Simulation summary

Formula	Symmetry	System	Theory	Remark	Result
cubic yttrium sesquioxide	Ia-3	complex formed by an O interstitial and substitutional Ge on the Y site, charge +2, C1 symmetry, local vibrational mode: the only one found about its light atoms, mainly a stretch of O-O	r2SCAN	-	fractional contribution to the kinetic energy of the mode from one oxygen atom located 1.43 Å from the defect oxygen 0.49; kinetic energy distribution (KED) fraction for the O atom in the defect 0.48; angle between ⟨110⟩ and the displacement of the defect O atom 11 °
2H-aluminium nitride	-	complex formed by a missing Al atom and substitutional Zn on the Al site, charge 0, spin 1, about Cs symmetry, nucleus: Zn with 4 N at 1.98 to 2.04 Å, part of the defect, 3.16 Å from the atom with the most spin	HSE06	the ground state is unsure; may be spin-contaminated; the isotropic part lacks core polarization	smallest-magnitude principal value of the ⁶⁷Zn hyperfine tensor 8.67 MHz; intermediate-magnitude principal value of the ⁶⁷Zn hyperfine tensor 9.45 MHz; largest-magnitude principal value of the ⁶⁷Zn hyperfine tensor 12.3 MHz
SiH₂Cl₂* dissociation to SiH₂Cl* and Cl* on the Ni/Si-terminated NiSi(111) surface at a preadsorbed PF₃ coverage of 2.6 nm⁻²	-	supercell area of 1.16 nm²	harmonic transition-state theory on rev-vdW-DF2	this method missed its lab check on clean surfaces' barriers; the saddle is mainly another motion than the bond's breaking	log10(k1/s⁻¹), forward step, T = 200 °C 6.0; log10(k1/s⁻¹), forward step, T = 300 °C 7.1; log10(k1/s⁻¹), forward step, T = 400 °C 7.8; log10 of the reverse rate coefficient in s⁻¹ per surface site at 300 °C, for unit coverages of the reacting species -4.7; log₁₀ of the reaction probability per gas-surface collision at 300 °C, without blocking by the layer -6.3
Hf on Si's site near the interface of orthorhombic Hf0.5Zr0.5O2(100) on amorphous SiO2	-	1.2 Å into the amorphous SiO2 from interface 2, at a site bonded to 4 O	HSE06	one site in one model	spin-only total magnetic moment of the supercell, charge state 0 0.00 μ_B; d_min of the Hf atom (bond to O, q = 0) 1.965 Å; Q(Hf) from IAO analysis, charge state 0 1.60 e